formula  space group  system  method  result
rhombohedral Ba2MgCu  R3m, no. 160  -  DFT-r2SCAN  ρ 3.561 g/cm^3; average nearest-neighbor distance ⟨dNN⟩ 3.147 Å; a 4.742 Å; c 26.03 Å; average nearest-neighbor distance at the 3-coordinate Cu site 2.738 Å
Ga2Al2PAs3  Fmm2  +1.5% biaxial strain in the (001) plane, other dimensions held  r2SCAN+D4  strain-induced change in total energy 5.434 meV per atom; average in-plane stress (σxx + σyy)/2 (tensile > 0) 2.560 GPa
orthorhombic LiAgS  Cmme, no. 67  -  DFT-PBEsol  volume 18.5 Å³ per atom
orthorhombic Mg2In  Immm, no. 71  -  DFT-PBEsol  a 3.232 Å; unit cell dimension b 4.467 Å; c 9.292 Å; ρ 4.046 g/cm^3; average nearest-neighbor distance ⟨dNN⟩ 3.086 Å